Within r²SCAN, NiPtSi2 (space group P21/m) is found to have a shear modulus of 86.2 GPa, a Young's modulus of 224 GPa, a Poisson ratio of 0.30, a density of 9.51 g/cm³, a hydrostatic bulk modulus of 187 GPa and a universal anisotropy index of 0.40.
Within r2SCAN+rVV10, ScHfTe₄ (space group P2/m) is found to have a shear modulus of 15.3 GPa, a Young's modulus of 39.1 GPa, a Poisson ratio of 0.28, a density of 6.68 g/cm³, a hydrostatic bulk modulus of 29.1 GPa and a universal anisotropy index of 1.3.
Cs₃Fe₂F₉ (space group P6₃/mmc) was studied in r2SCAN+U, where its shear modulus equals 12.0 GPa, its Young's modulus equals 31.1 GPa, its Poisson ratio equals 0.29, its density equals 4.40 g/cm³, its hydrostatic bulk modulus equals 24.1 GPa and its universal anisotropy index equals 0.08.
BiCrNbO6 (space group Cmm2) was studied in r2SCAN+U, where its shear modulus equals 83.5 GPa, its Young's modulus equals 218 GPa, its Poisson ratio equals 0.30, its density equals 6.81 g/cm³, its hydrostatic bulk modulus equals 184 GPa and its universal anisotropy index equals 2.0.